DFT (r2SCAN) gives orthorhombic Pb1 S3 Sn1 (Cmcm) a m$_e$* of 0.64 m₀. mBEEF gives trigonal Li1 Na1 Nb2 Te4 (P-3m1) a m$_e$* of 0.52 m₀. HSE06+D3 predicts that monoclinic CH$_7$P$_7$O$_4$ (Pc) (biaxially strained by +2% in the (100) plane, cell otherwise fixed) has a m$_e$* of 2.52 m₀. DFT (LDA) gives monoclinic Bi1 O2 P1 Sr5 (Cm) a m$_e$* of 0.16 m₀. HLE16 gives orthorhombic Pb4 S1 Se1 Te2 (Fmmm) a m$_e$* of 0.23 m₀. TPSS predicts that wurtzite copper hydride has a m$_e$* of 0.45 m₀. rMS-RPBEl gives Zr2Pt3SSe9 (Cm) a m$_e$* of 0.66 m₀. DFT (r2SCAN) gives trigonal Bi2 Ca1 O6 (P-31m) (biaxially strained by +1% in the (10-10) plane, cell otherwise fixed) a m$_e$* of 0.37 m₀.